Calculated properties

According to DFT-PBEsol, a (001)-oriented surface of GaK (Pnma) (12.7 Å thin film) has a work function φ of 2.52 eV. At the DFT (LDA) level, a neutral Nb-on-Pd antisite (Nb_{Pd}) in Fe4NbPd (F-43m) (24-atom supercell, referenced to the pure elements) (remark: doubtful: it includes the strain energy of another functional's geometry) shows a formation energy E_f of -0.70 eV.